First-principles data

At the r²SCAN+rVV10//rev-vdW-DF2 level, the reaction Rh(C2H4)2(acac)* → Rh(CH3C(O)CHC(CH2)O)(C2H4)2* + H* on Rh(111) precovered with 10.2 Si per nm² (1.57 nm² cell, acac: acetylacetonate) (remark: the same calculation in rev-vdW-DF2 missed its lab check on clean surfaces' barriers; the surface itself rearranges; the slab's lower magnetic state isn't used; the clean surface's value is doubtful; it binds differently on the clean surface) shows a transition-state energy relative to that on the clean surface, both referenced to the gas phase of -0.44 eV.